Formula & Case & Functional & Remark & Log10 of the backward rate constant in s⁻¹ (300 °C, per site at unit coverages) \\
\hline
CH$_2$ICO(a) → CHICO(a) + H(a) on the Ru(0001) facet & - & harmonic transition-state theory on RPBE//rev-vdW-DF2 & only an estimate, as no saddle converged; a reactant or product has no intact minimum & 7.5 \\
reaction Al(iPr-amd)I2* → Al(iPr-amd)I* + I* on Al/Co-terminated CoAl(110) & iPr-amd: N,N'-diisopropylacetamidinate & harmonic transition-state theory on optB88-vdW//rev-vdW-DF2 & the same calculation in rev-vdW-DF2 missed its lab check on barriers; a bond is so stretched that an adsorbate may be little more than its pieces; the program warned about an electronic state & 8.2 \\